Calculated properties

Task: estimate the ωB97X-D3(BJ) result for the pre-reactive complex of the abstraction Ti(CH<sub>3</sub>)Cl<sub>3</sub> + CH<sub>3</sub> → Ti(CH<sub>2</sub>)Cl<sub>3</sub> + CH<sub>4</sub> in the gas phase (doublet).
Answer: C-H internuclear distance for the bond broken in going from reactants to products 1.10 angstrom, Mayer bond index of the C-H bond that the reaction cleaves 0.91, C–H separation for the bond created by the reaction 2.79 angstrom and C-H Mayer bond order (bond formed by the reaction) 0.00